* tetragonal (P42/nmc) ZrO2 with Ga on 3.12% of the cation sites and V on 3.12% of the cation sites, stress-free, one quasi-random Zr30GaVO64 cell: LDA (remark: the same calculation in r2SCAN+rVV10 missed its lab check) energy relative to the polar o-phase (Pca2_1) -22.0 meV per formula unit
* monoclinic (P21/c) HfO2 with Ca on 6.25% of the cation sites and Ta on 12.5% of the cation sites, stress-free, one quasi-random Hf26Ta4Ca2O64 cell: r2SCAN+rVV10 (remark: not checked against measurements) energy relative to the polar o-phase (Pca2_1) -58.1 meV per formula unit